First-principles data

orthorhombic GeHf3C3Sn (Amm2, #38) by DFT-r2SCAN (remark: without LO-TO splitting) → highest zone-center phonon 606 cm⁻¹
BaSr2La (P4/mmm) by BLYP (remark: doubtful: it relaxed to a cell whose proportions differ from the given one's by over 8%; without LO-TO splitting) → highest zone-center phonon 99 cm⁻¹